Compound; System; Theory; Remark; log10(r/s⁻¹) per free site from the gas at 1 Torr and 100 °C; log10(r/s⁻¹) per free site from the gas at 1 Torr and 200 °C; log10(r/s⁻¹) per free site from the gas at 1 Torr and 300 °C; log10(r/s⁻¹) per free site from the gas at 1 Torr and 400 °C; Base-10 log of the elementary-step rate constant, in s⁻¹, from the adsorbed initial state at 100 °C; Base-10 log of the elementary-step rate constant, in s⁻¹, from the adsorbed initial state at 200 °C
SiO2(101) (α-cristobalite, 4.9 single silanols/nm²); "reaction O-AlMe(OiPr)* + H2O2 → O-Al(OMe)(OiPr)* + H2O (oxidant's insertion; following O-H* + AlMe2(OiPr) → O-AlMe(OiPr)* + CH4; the grafted Al is bonded to one O and one OH of the surface), 1.63 nm² surface cell"; transition-state theory on RPBE//r2SCAN+rVV10; not checked against measurements; -8.6; -6.2; -4.5; -3.4; -1.2; 2.1